Computed values

Mg on Ga's site next to interstitial H in wurtzite GaN in P63mc (charge 0, atom: N with 3 Ga at 1.91 to 1.92 Å and 1 Mg at 2.02 Å, 2.0 Å from the defect) was studied in r²SCAN ΔSCF (remark: such values missed their lab check), where its N 1s core-level shift relative to the perfect crystal equals -0.60 eV, its initial-state component of the nitrogen 1s XPS chemical shift, referenced to the defect-free host equals -0.73 eV and its screening contribution to the N 1s binding-energy shift with respect to the pristine crystal equals 0.13 eV.
Within HSE06 ΔSCF on r²SCAN geometries, an oxygen-on-nitrogen antisite in N2OSi2 in Cmc21 (charge +1, atom: N with 3 Si at 1.70 to 1.74 Å, 2.8 Å from the defect) (remark: such values missed their lab check) is found to have a N 1s core-level shift relative to the perfect crystal of 0.95 eV.
N on As's site next to Si on As's site in zinc-blende GaAs in F-43m (charge -1, atom: N with 4 Ga at 2.05 to 2.10 Å, part of the defect) was studied in r²SCAN ΔSCF (remark: such values missed their lab check; one k-point can split like atoms by about 0.3 eV), where its N 1s core-level binding energy shift relative to substitutional N on the As site in charge state 0 equals -0.28 eV, its N 1s initial-state CLS vs. N_As (q = 0) equals -0.28 eV and its N 1s XPS shift due to final-state effects (referenced to nitrogen substituting for arsenic in the 0 charge state) equals 0.00 eV.
Within PBEsol ΔSCF on r²SCAN+rVV10 geometries, an N atom (in F5H5HfN3W; bonded to W and Hf; accepting an H bond from N) of the adsorbed product of the step Hf-N-H* + WF6 → Hf-N-WF5* + HF (earlier: HfCl4 binds at N-H and loses Cl as HCl, then NH3 replaces the grafted group's Cl with NH2, releasing HCl (three times)) on β-Si3N4 (0001) facet functionalized with NH2 at 6.0/nm² and NH at 6.0/nm² (adsorbed at an areal density of 0.67/nm²) (remark: not checked against measurements; the product may have lower forms) is found to have a N 1s XPS peak shift in binding energy, referenced to N with 3 bonded H neighbours in NH3 vapour of -4.93 eV.
Within r²SCAN ΔSCF on r²SCAN+rVV10 geometries, an N atom (in C7H12HfNO; bonded to 2 C and Hf) of the adsorbed product of the step O-Hf(C5H5)(NMe2)2* + H2O → O-Hf(C5H5)(NMe2)(OH)* + HNMe2 (earlier: HfCp(NMe2)3 binds at O-H and loses NMe2 as HNMe2) on silanol-terminated SiO2 (α-cristobalite, (101) face) with 4.9 single ≡Si–OH sites per nm² (adsorbed at an areal density of 0.61/nm²) (remark: not checked against measurements; the product may have lower forms) is found to have a binding-energy shift of the N 1s photoelectron line from that of N with 2 C and one Hf as bonded neighbours in the gaseous HfCp(NMe2)3 precursor of 0.50 eV, an initial-state contribution to ΔEB(N 1s), referenced to the N site with one Hf and 2 C neighbors in Hf(C5H5)(NMe2)3(g) of 0.98 eV and a final-state contribution to the N 1s core-level shift relative to N bonded to 2 C and Hf in gas-phase HfCp(NMe2)3 of -0.48 eV.
An N atom (in C6H18N3Ti; bonded to 2 C and Ti; one of 3 alike) of the adsorbed product of the step Ti(NMe2)4 → Ti(NMe2)3* + NMe2* on bare Cu(111) (coverage 1.14 per nm²) was studied in r²SCAN ΔSCF on r²SCAN+rVV10 geometries (remark: not checked against measurements; the product may have lower forms), where its N 1s BE shift vs. N bonded to 2 C and Ti in Ti(NMe2)4(g) (adsorbate-free surface WF added) equals 0.08 eV, its initial-state part of the N 1s shift (relative to N bonded to 2 C and Ti in gaseous Ti(NMe2)4, after adding the adsorbate-free surface's work function) equals 1.99 eV and its final-state (screening) part of the N 1s shift (relative to N bonded to 2 C and Ti in gaseous Ti(NMe2)4, after adding the adsorbate-free surface's work function) equals -1.91 eV.
Within RPBE ΔSCF on r²SCAN+rVV10 geometries, an N atom (bonded to 2 C and Sn, and to Rh of the surface; one of 2 alike) of intact adsorbed Sn(NMe2)4 on adsorbate-free Rh (111) facet (adsorbed at an areal density of 1.01/nm²) (remark: not checked against measurements; partly dissociated, with a bond stretched by over 18%; at best metastable, as a reacted form is lower) is found to have a Fermi-referenced nitrogen 1s binding energy plus the adsorbate-free surface's work function, minus the 1s binding energy of nitrogen bonded to 2 C and Sn in gaseous Sn(NMe2)4 of -0.73 eV.
An N atom (in C2H6N; bonded to 2 C, and to 2 Ru of the surface) of the adsorbed product of the step SiMe3* → SiMe2* + Me* (earlier: SiMe3(NMe2) dissociates at its bond to NMe2) on bare Ru(0001) (coverage 0.99 per nm²) was studied in r²SCAN ΔSCF on r²SCAN+rVV10 geometries (remark: not checked against measurements; the product may have lower forms), where its N 1s core-level shift vs. N bound to 2 C and Si in gas-phase DMATMS after adding the work function of the adsorbate-free surface equals -0.24 eV, its initial-state component of the N 1s chemical shift with respect to N with one Si and 2 C neighbours in N,N-dimethyltrimethylsilylamine vapour, after addition of the pre-adsorption surface work function equals 3.01 eV and its N 1s final-state shift relative to N bonded to 2 C and Si in gas-phase DMATMS (vacuum-referenced by adding the adsorbate-free surface's work function) equals -3.25 eV.
An N atom (bonded to 2 C and Zr; one of 2 alike) of intact adsorbed Zr(NMe2)4 on am-HfO2 with a surface OH concentration of 6.7 per nm² (adsorbed at an areal density of 0.84/nm²) was studied in r²SCAN ΔSCF on r²SCAN+rVV10 geometries (remark: not checked against measurements; one small patch, and a learned potential made the glass; at best metastable, as a reacted form is lower; a bond of the surface opens), where its ΔEb(N 1s) vs. gas-phase Zr[N(CH3)2]4 (N bonded to 2 C and Zr) equals -0.70 eV, its N 1s initial-state CLS (vs. N bonded to 2 C and Zr in gas-phase TDMAZr) equals 0.05 eV and its final-state (screening) part of the N 1s shift (relative to N bonded to 2 C and Zr in gaseous Zr(NMe2)4) equals -0.75 eV.
Within r²SCAN ΔSCF on r²SCAN+rVV10 geometries, an N atom (bonded to 2 Si and 2 Ti of the surface) of reacted NO (split into N (on Si and Ti) and O (on Si and Ti)) on bare C54-TiSi2(001) (coverage 0.64 per nm²) (remark: not checked against measurements; the thin slab distorts; the surface is metastable, as it has a lower form; other products may be lower) is found to have a XPS chemical shift of N 1s vs. N bonded to 3 H in NH3(g) (adsorbate-free surface work function added) of -4.96 eV, a N 1s binding-energy shift excluding final-state relaxation, with the pre-adsorption surface work function added (reference: N bonded to 3 H in gas-phase NH3) of 0.18 eV and a screening contribution to the N 1s binding energy shift with respect to N bound to 3 H in gaseous NH3, with the work function of the adsorbate-free surface added of -5.14 eV.
An N atom (bonded to 2 C, and to Al and Ru of the surface) of intact adsorbed pyridine on bare, unpassivated (110) RuAl (adsorbed at an areal density of 1.00/nm²) was studied in r²SCAN ΔSCF on r²SCAN+rVV10 geometries (remark: not checked against measurements), where its core-level N 1s binding-energy shift (relative to N bonded to 2 C in gaseous pyridine, after adding the adsorbate-free surface's work function) equals -1.49 eV, its initial-state part of the N 1s shift (relative to N bonded to 2 C in gaseous pyridine, after adding the adsorbate-free surface's work function) equals 2.10 eV and its final-state (screening) part of the N 1s shift (relative to N bonded to 2 C in gaseous pyridine, after adding the adsorbate-free surface's work function) equals -3.59 eV.
An N atom (bonded to 2 C) of intact adsorbed 1,2,4-triazole on bare, unpassivated (100) TiN (adsorbed at an areal density of 0.86/nm²) was studied in PBEsol ΔSCF on r²SCAN+rVV10 geometries (remark: not checked against measurements; a charge-transfer final state, so the main line may lie higher), where its core-level N 1s binding-energy shift (relative to N bonded to 2 C in gaseous triazole, after adding the adsorbate-free surface's work function) equals -2.45 eV.
An N atom (bonded to H and 2 C, and to Si of the surface) of intact adsorbed HNMe2 on bare NiSi(010), in the setting Pnma, whose b is the shortest axis (coverage 0.89 per nm²) was studied in RPBE ΔSCF on r²SCAN+rVV10 geometries (remark: not checked against measurements; the thin slab distorts; the surface is metastable, as it has a lower form), where its core-level N 1s binding-energy shift (relative to N bonded to H and 2 C in gaseous HNMe2, after adding the adsorbate-free surface's work function) equals 0.72 eV.
An aluminum vacancy defect paired with interstitial hydrogen in wurtzite AlN in P63mc (charge -2, atom: N with 3 Al at 1.79 to 1.80 Å, 2.1 Å from the defect) was studied in r²SCAN ΔSCF (remark: such values missed their lab check), where its N 1s core-level shift relative to the perfect crystal equals -2.55 eV, its initial-state component of the nitrogen 1s XPS chemical shift, referenced to the defect-free host equals -2.45 eV and its screening contribution to the N 1s binding-energy shift with respect to the pristine crystal equals -0.10 eV.
An N atom (in C6H4N3; bonded to N and C, and to Zr of the surface) of reacted benzotriazole (split into C6H4N3 (on Zr) and H (on O)) on hydroxylated monoclinic ZrO2 (-111) facet with 4.5 μ-OH groups per nm² (adsorbed at an areal density of 0.75/nm²) was studied in PBEsol ΔSCF on r²SCAN+rVV10 geometries (remark: not checked against measurements; other products may be lower), where its core-level N 1s binding-energy shift (relative to N bonded to N and C in gaseous benzotriazole) equals -1.03 eV.
An N atom (in C8H25N4Zr; bonded to H, 2 C and Zr; donating an H bond to O) of reacted Zr(NMe2)4 (turned into C8H25N4Zr (with H from the slab, on O)) on (OH + H)/Si(100)-(2×1) (one pair per dimer, all OH on one side of the row) (adsorbed at an areal density of 0.85/nm²) was studied in r²SCAN ΔSCF on r²SCAN+rVV10 geometries (remark: not checked against measurements; other products may be lower), where its ΔEb(N 1s) vs. gas-phase Zr[N(CH3)2]4 (N bonded to 2 C and Zr) equals 1.45 eV, its N 1s initial-state CLS (vs. N bonded to 2 C and Zr in gas-phase TDMAZr) equals 1.86 eV and its final-state (screening) part of the N 1s shift (relative to N bonded to 2 C and Zr in gaseous Zr(NMe2)4) equals -0.41 eV.
Within r²SCAN ΔSCF on r²SCAN+rVV10 geometries, an N atom (in C10H24MoN3; bonded to 2 C and Mo; accepting an H bond from O) of the adsorbed product of the step O-H* + Mo(NtBu)2(NMe2)2 → O-Mo(NtBu)2(NMe2)* + HNMe2 on hydroxylated α-Al2O3(0001), with 15.3 bridging OH per nm² (coverage 0.73 per nm²) (remark: not checked against measurements; the product may have lower forms) is found to have a core-level N 1s binding-energy shift (relative to N bonded to 2 C and Mo in gaseous Mo(NtBu)2(NMe2)2) of -0.27 eV, an initial-state part of the N 1s shift (relative to N bonded to 2 C and Mo in gaseous Mo(NtBu)2(NMe2)2) of 0.41 eV and a final-state (screening) part of the N 1s shift (relative to N bonded to 2 C and Mo in gaseous Mo(NtBu)2(NMe2)2) of -0.68 eV.
An N atom (in NH; bonded to H, and to 3 Mo of the surface) of the adsorbed product of the step NH2* → NH* + H* (earlier: NH2 is adsorbed alone) on adsorbate-free Mo (110) facet (adsorbed at an areal density of 0.89/nm²) was studied in PBEsol ΔSCF on r²SCAN+rVV10 geometries (remark: not checked against measurements; the product may have lower forms), where its XPS chemical shift of N 1s vs. N bonded to 3 H in NH3(g) (adsorbate-free surface work function added) equals -3.30 eV.
N on Ge's site next to interstitial O in diamond-cubic Ge in Fd-3m (at the measured lattice, charge -1, atom: N with 3 Ge at 1.90 to 1.95 Å, part of the defect) was studied in HSE06 ΔSCF on r²SCAN geometries (remark: such values missed their lab check; one k-point can split like atoms by about 0.3 eV), where its N 1s core-level binding energy shift relative to substitutional N on the Ge site in charge state -1 equals -0.09 eV.
Within PBEsol ΔSCF on r²SCAN geometries, an N atom (bonded to 5 Ti at 1.89 to 2.33 Å and 1 Al at 2.28 Å; bonded to the added Al; 0.3 Å into the electrode from the electrode's outer plane) at Al on N's site (in the electrode's outer plane) in a stack of monoclinic HfO2(010) between TiN(001) electrodes with 7.5 more O per nm² (remark: atoms' shifts narrowly missed their lab check; one small model of the interface; includes a wider rearrangement of the stack; atoms move off their sites) is found to have a change in the same atom's N 1s binding energy on introducing the defect of 0.99 eV, an initial-state contribution to the N 1s core-level shift relative to the same atom without the defect of 0.83 eV and a N 1s ΔBE, final-state part (with defect minus without, same atom) of 0.16 eV.
Within r²SCAN ΔSCF, N on O's site next to Sn on In's site in InGaZnO4 in P2/m (Ga and Zn ordered in rows, charge 0, on the O site with 1 Ga at 1.94 Å and 3 In at 2.21 to 2.23 Å and the In site with 6 O at 2.17 to 2.23 Å, atom: N with 1 Ga at 1.92 Å, 1 Sn at 2.09 Å and 2 In at 2.17 to 2.18 Å, part of the defect) (remark: such values missed their lab check) is found to have a N 1s core-level binding energy shift relative to substitutional N on the O site in charge state -1 of 0.51 eV, a N 1s initial-state CLS vs. N_O (q = -1) of 0.69 eV and a N 1s XPS shift due to final-state effects (referenced to nitrogen substituting for oxygen in the -1 charge state) of -0.18 eV.
A nitrogen-for-oxygen substitution paired with an oxygen vacancy defect in HfO4Zr in Pc (polar orthorhombic phase, Hf and Zr in alternate (001) planes, charge +3, on the O site with 2 Hf at 2.04 to 2.14 Å and 1 Zr at 2.17 Å and the O site with 2 Zr at 2.03 to 2.16 Å and 1 Hf at 2.13 Å, atom: N with 1 O at 1.51 Å, 2 Hf at 2.17 to 2.34 Å and 1 Zr at 2.19 Å, part of the defect) was studied in r²SCAN ΔSCF (remark: such values missed their lab check), where its N 1s core-level binding energy shift relative to substitutional N on the O site in charge state -1 equals 3.46 eV, its N 1s initial-state CLS vs. N_O (q = -1) equals 3.23 eV and its N 1s XPS shift due to final-state effects (referenced to nitrogen substituting for oxygen in the -1 charge state) equals 0.23 eV.
An N atom (bonded to 2 Si at 1.63 to 1.64 Å with an angle of 153°; 0.0 Å from the defect's centre; 4.5 Å into the amorphous Si2N2O from the interface) at an N dangling bond (backed by two Si) (charge -1; 4.5 Å into the amorphous Si2N2O from the interface) in a stack of Si2N2O on Si(001) was studied in HSE06 ΔSCF (remark: atoms' shifts narrowly missed their lab check; one small model of the interface), where its change in the same atom's N 1s binding energy on introducing the defect equals -3.31 eV.
An N atom (bonded to 3 Ga at 1.86 to 1.88 Å; 4.0 Å from the defect's centre; 0.8 Å into the Al0.25Ga0.75N from the interface at the N face (000-1) of Al0.25Ga0.75N) at a Si dangling bond (backed by three N) (charge -1; 1.0 Å into the amorphous Si3N4 from the interface at the N face (000-1) of Al0.25Ga0.75N) in a stack of Si3N4/Al0.25Ga0.75N (polar faces) was studied in r²SCAN ΔSCF on HSE06 geometries (remark: atoms' shifts narrowly missed their lab check; one small model of the interface), where its change in the same atom's N 1s binding energy on introducing the defect equals -0.38 eV.